## a-InGaZnO₄ (low density, 5.53 g/cc), O atom (bonded to 2 In and 1 Ga at 1.87 to 2.17 Å), defect-free, quenched sample 4
DFT-r2SCAN results
remark: such values missed their lab check; a learned potential made the glass
quadrupole coupling C_Q of ¹⁷O: 3.21 MHz
field-gradient asymmetry η: 0.79